Simulation summary

CuSnO2, ultrathin sheet, +0.75% biaxial strain in its plane by PET-OMAD-S (machine-learned potential) => lowest ω_opt(Γ) (< 0 if imaginary) 153.6 cm-1